{"compound": "α-cristobalite SiO2(101) surface with 4.9 single silanol groups/nm²", "system": "reaction O-H* + Ti(C5Me5)(OMe)3 → O-Ti(OMe)3* + C5Me5H (first ligand exchange), 1.63 nm² cell", "method": "transition-state theory on HSE06-D3(BJ)//r²SCAN+rVV10 with a ωB97M-V cluster correction", "remark": "r2SCAN+rVV10 missed its lab check on barriers", "log10 of the rate constant (s⁻¹) for reaction from the adsorbed state at 100 °C": -5.4, "log10 of the rate constant (s⁻¹) for reaction from the adsorbed state at 200 °C": -1.6, "log10 of the rate constant (s⁻¹) for reaction from the adsorbed state at 300 °C": 0.9, "log10 of the rate constant (s⁻¹) for reaction from the adsorbed state at 400 °C": 2.7}
{"compound": "(0001) surface of β-Si3N4 with 6.0 NH2 nm⁻² and 6.0 NH nm⁻²", "system": "etch step (*N)2(*NH)Si(NH2) + HCl(g) + H2O(g) → (*N)2(*NH)SiCl + H2O(g) + NH3(g) (HCl replacing NH2, with H2O as the proton's relay), 1.50 nm² cell", "method": "transition-state theory on r²SCAN+rVV10", "remark": "this method missed its lab check on barriers; a higher saddle may lie on the way; the saddle covers only a later part of the step", "log10 of the rate constant (s⁻¹) from the adsorbed state at 25 °C": -21.3, "log10 of the rate constant (s⁻¹) from the adsorbed state at 250 °C": -6.3, "log10 of the rate constant (s⁻¹) from the adsorbed state at 600 °C": 1.9}
{"compound": "(100)-oriented Si0.5Ge0.5 with a 2×1 surface whose dimer atoms each carry one H", "system": "etch step (*Ge)(*Si)(*SiH)GeF + HF(g) + H2O(g) → (*Ge)(*SiH)GeF2 + *SiH + H2O(g) (HF breaking the Ge-Si back bond, with H2O as the proton's relay), at the Ge that starts bonded to F at 1.77, Si at 2.40, Si at 2.47 and Ge at 2.44 Å, whose 2.40 Å bond breaks, 1.22 nm² cell", "method": "transition-state theory on RPBE//r²SCAN+rVV10", "remark": "r2SCAN+rVV10 missed its lab check on barriers; one random arrangement of the alloy", "log10 of the rate constant in s⁻¹ for reaction from the adsorbed state at 25 °C": -20.7, "log10 of the rate constant in s⁻¹ for reaction from the adsorbed state at 250 °C": -6.9, "log10 of the rate constant in s⁻¹ for reaction from the adsorbed state at 600 °C": 0.4}
{"compound": "2×1-reconstructed Si(100) surface with each dimer atom capped by a single hydrogen atom", "system": "reaction Si-H* + SiH3(NMe2) → Si-SiH3* + HNMe2 (ligand exchange on a hydrogen-ended surface), 1.18 nm² cell", "method": "transition-state theory on rev-vdW-DF2//r²SCAN+rVV10", "remark": "not checked against measurements", "log10 of the rate constant (s⁻¹) for reaction from the adsorbed state at 300 °C": 3.5, "log10 of the rate constant (s⁻¹) for reaction from the adsorbed state at 400 °C": 4.7}